DFT results

Crystal  Symmetry  Theory  net magnetization [μB per atom]
CsLuO₂  I-42d, no. 122  DFT-r2SCAN  0.00
MgPtAu4Sc2O8  C2/m  DFT-r2SCAN  0.00